When NaSe₈Ti₅ [C2/m, #12] is calculated with r²SCAN, the shear modulus is 29.6 GPa, the Young's modulus is 74.3 GPa, the Poisson ratio is 0.26, the density is 4.95 g/cm³, the hydrostatic bulk modulus is 50.3 GPa and the universal anisotropy index is 0.62.
We ran r²SCAN+rVV10 on K3La2BiS6 [C2/m] and found that its shear modulus is 25.5 GPa, its Young's modulus is 64.0 GPa, its Poisson ratio is 0.25, its density is 3.93 g/cm³, its hydrostatic bulk modulus is 42.6 GPa and its universal anisotropy index is 0.67.
When ClFOPb₂ [Cmme, #67] is calculated with r²SCAN, the shear modulus is 15.7 GPa, the Young's modulus is 41.6 GPa, the Poisson ratio is 0.32, the density is 7.65 g/cm³, the hydrostatic bulk modulus is 38.2 GPa and the universal anisotropy index is 1.2.
When Y5RhAu2 [Pbam] is calculated with r²SCAN, the shear modulus is 22.0 GPa, the Young's modulus is 60.0 GPa, the Poisson ratio is 0.36, the density is 7.74 g/cm³, the hydrostatic bulk modulus is 70.2 GPa and the universal anisotropy index is 0.73.
We ran r²SCAN on ordered Ba₀.₁₂₅Sr₀.₆₂₅Ca₀.₂₅ [Pbam, #55] and found that its shear modulus is 5.6 GPa, its Young's modulus is 14.5 GPa, its Poisson ratio is 0.30, its density is 2.51 g/cm³, its hydrostatic bulk modulus is 12.1 GPa and its universal anisotropy index is 3.6.
We ran r²SCAN+rVV10 on In5Se5Br [Pmn21] and found that its shear modulus is 17.5 GPa, its Young's modulus is 45.4 GPa, its Poisson ratio is 0.29, its density is 5.92 g/cm³, its hydrostatic bulk modulus is 35.5 GPa and its universal anisotropy index is 0.73.
When Cu₂GdGe₂ [I4/mmm, #139] is calculated with r²SCAN, the shear modulus is 61.5 GPa, the Young's modulus is 155 GPa, the Poisson ratio is 0.26, the density is 8.45 g/cm³, the hydrostatic bulk modulus is 109 GPa and the universal anisotropy index is 0.10.
When CaSc₆Se₈ [Fm-3m, #225] is calculated with r²SCAN, the shear modulus is 50.2 GPa, the Young's modulus is 123 GPa, the Poisson ratio is 0.23, the density is 4.77 g/cm³, the hydrostatic bulk modulus is 75.5 GPa and the universal anisotropy index is 0.50.
When In₂PtY₆ [P-62m, #189] is calculated with r²SCAN, the shear modulus is 27.6 GPa, the Young's modulus is 71.8 GPa, the Poisson ratio is 0.30, the density is 6.25 g/cm³, the hydrostatic bulk modulus is 59.7 GPa and the universal anisotropy index is 0.55.
We ran r²SCAN on LaPd₅ScSi₂ [P4/mmm, #123] and found that its shear modulus is 42.2 GPa, its Young's modulus is 114 GPa, its Poisson ratio is 0.36, its density is 8.25 g/cm³, its hydrostatic bulk modulus is 131 GPa and its universal anisotropy index is 0.14.
We ran r²SCAN+rVV10 on C₁₁H₁₀BrN₃O [P-1, #2] and found that its shear modulus is 5.6 GPa, its Young's modulus is 14.8 GPa, its Poisson ratio is 0.32, its density is 1.78 g/cm³, its hydrostatic bulk modulus is 12.4 GPa and its universal anisotropy index is 5.5.
We ran r²SCAN on Al₂La₃Sn₂ [Immm, #71] and found that its shear modulus is 39.4 GPa, its Young's modulus is 97.0 GPa, its Poisson ratio is 0.23, its density is 5.75 g/cm³, its hydrostatic bulk modulus is 59.3 GPa and its universal anisotropy index is 0.47.
When BN₃Zr₄ [Pm-3m, #221] is calculated with r²SCAN, the shear modulus is 159 GPa, the Young's modulus is 390 GPa, the Poisson ratio is 0.22, the density is 6.87 g/cm³, the hydrostatic bulk modulus is 234 GPa and the universal anisotropy index is 0.06.
We ran r²SCAN+U on CaFeTeO6 [P-31c] and found that its shear modulus is 50.5 GPa, its Young's modulus is 131 GPa, its Poisson ratio is 0.30, its density is 4.65 g/cm³, its hydrostatic bulk modulus is 98.3 GPa and its universal anisotropy index is 0.81.
When Sc3MnCu2 [P4/mmm] is calculated with r²SCAN, the shear modulus is 46.6 GPa, the Young's modulus is 117 GPa, the Poisson ratio is 0.26, the density is 4.93 g/cm³, the hydrostatic bulk modulus is 80.4 GPa and the universal anisotropy index is 0.18.
We ran r²SCAN on BaGa₂Ge₂O₈ [P2₁/c, #14] and found that its shear modulus is 26.7 GPa, its Young's modulus is 70.4 GPa, its Poisson ratio is 0.32, its density is 4.45 g/cm³, its hydrostatic bulk modulus is 62.4 GPa and its universal anisotropy index is 0.77.
We ran r²SCAN on LuGaO3 [P63/mmc] and found that its shear modulus is 84.1 GPa, its Young's modulus is 220 GPa, its Poisson ratio is 0.31, its density is 8.16 g/cm³, its hydrostatic bulk modulus is 191 GPa and its universal anisotropy index is 0.44. In the lab, LuGaO3 (phase not stated) shows a density of 8.8 g/cm³.
We ran r²SCAN on AgMn₂Ti₃ [P4/mmm, #123] and found that its shear modulus is 58.4 GPa, its Young's modulus is 155 GPa, its Poisson ratio is 0.33, its density is 6.92 g/cm³, its hydrostatic bulk modulus is 148 GPa and its universal anisotropy index is 0.71.
When O₂₀SnTi₉ [C2/m, #12] is calculated with r²SCAN, the shear modulus is 102 GPa, the Young's modulus is 262 GPa, the Poisson ratio is 0.28, the density is 4.54 g/cm³, the hydrostatic bulk modulus is 195 GPa and the universal anisotropy index is 1.1.
When VRh4Zn3 [R-3m] is calculated with r²SCAN, the shear modulus is 82.8 GPa, the Young's modulus is 220 GPa, the Poisson ratio is 0.33, the density is 10.3 g/cm³, the hydrostatic bulk modulus is 212 GPa and the universal anisotropy index is 0.53.
When Ag₆As₂Ba [P4/mmm, #123] is calculated with r²SCAN, the shear modulus is 20.6 GPa, the Young's modulus is 55.6 GPa, the Poisson ratio is 0.35, the density is 8.19 g/cm³, the hydrostatic bulk modulus is 61.3 GPa and the universal anisotropy index is 1.7.
We ran r²SCAN on NSc₃Zn [Pm-3m, #221] and found that its shear modulus is 92.0 GPa, its Young's modulus is 217 GPa, its Poisson ratio is 0.18, its density is 4.21 g/cm³, its hydrostatic bulk modulus is 114 GPa and its universal anisotropy index is 0.00.
When orthorhombic yttrium manganite [Pnma, #62] is calculated with r²SCAN+U, the shear modulus is 78.3 GPa, the Young's modulus is 204 GPa, the Poisson ratio is 0.30, the density is 5.60 g/cm³, the hydrostatic bulk modulus is 170 GPa and the universal anisotropy index is 0.24. In experiments on YMnO3 (hexagonal, P63cm), the density is 5.14 g/cm³ (single crystal).
We ran r²SCAN on CaO₈P₂Si [C2/m, #12] and found that its shear modulus is 75.3 GPa, its Young's modulus is 181 GPa, its Poisson ratio is 0.20, its density is 3.25 g/cm³, its hydrostatic bulk modulus is 88.4 GPa and its universal anisotropy index is 0.89.
When Co₈Hf₃Pd [R3m, #160] is calculated with r²SCAN, the shear modulus is 59.2 GPa, the Young's modulus is 160 GPa, the Poisson ratio is 0.35, the density is 11.6 g/cm³, the hydrostatic bulk modulus is 181 GPa and the universal anisotropy index is 0.40.
We ran r²SCAN on Co₄Si₅ [P2₁/m, #11] and found that its shear modulus is 120 GPa, its Young's modulus is 298 GPa, its Poisson ratio is 0.25, its density is 5.85 g/cm³, its hydrostatic bulk modulus is 195 GPa and its universal anisotropy index is 0.37.
When MoNi₉Zn₂ [P4/mmm, #123] is calculated with r²SCAN, the shear modulus is 99.2 GPa, the Young's modulus is 257 GPa, the Poisson ratio is 0.30, the density is 9.35 g/cm³, the hydrostatic bulk modulus is 211 GPa and the universal anisotropy index is 0.82.
We ran r²SCAN+U on Ca₃LaMn₄O₁₂ [Pm, #6] and found that its shear modulus is 89.9 GPa, its Young's modulus is 232 GPa, its Poisson ratio is 0.29, its density is 5.15 g/cm³, its hydrostatic bulk modulus is 183 GPa and its universal anisotropy index is 0.18.
We ran r²SCAN on CuRhSi₂Sr [I-4m2, #119] and found that its shear modulus is 52.0 GPa, its Young's modulus is 132 GPa, its Poisson ratio is 0.27, its density is 5.85 g/cm³, its hydrostatic bulk modulus is 92.2 GPa and its universal anisotropy index is 0.55.
When C₇H₁₁Cl₄N₂Sb [C2/c, #15] is calculated with r²SCAN+rVV10, the shear modulus is 4.3 GPa, the Young's modulus is 11.6 GPa, the Poisson ratio is 0.37, the density is 2.10 g/cm³, the hydrostatic bulk modulus is 14.1 GPa and the universal anisotropy index is 7.9.
When Br₂Se₂Th [C2/m, #12] is calculated with r²SCAN+rVV10, the shear modulus is 9.4 GPa, the Young's modulus is 24.0 GPa, the Poisson ratio is 0.28, the density is 5.66 g/cm³, the hydrostatic bulk modulus is 16.1 GPa and the universal anisotropy index is 1.5.
When CaPt2InSn [P21/m] is calculated with r²SCAN, the shear modulus is 11.0 GPa, the Young's modulus is 31.9 GPa, the Poisson ratio is 0.45, the density is 9.78 g/cm³, the hydrostatic bulk modulus is 98.4 GPa and the universal anisotropy index is 2.9.